Computed values

Sc₂CuAg [Fm3̄m] | AM05 | formation energy from the elements: -0.2 eV atom⁻¹
MgZnO2 [P4/mmm], (110) surface, 4.2 Å film | PBE+D3 | EA: 3.4 eV
Ga₂AlSbAs₂ (100) surface [I4̄m2], 8.2 Å film | r2SCAN+D3(BJ) | E_vac − E_VBM: 5.0 eV
spinel MgIn2O4 [Fd-3m], neutral Mg vacancy, 28-atom cell | DFT-r2SCAN | total spin magnetic moment of the cell: 2 μ_B | maximum site-projected spin moment: 0.458 μ_B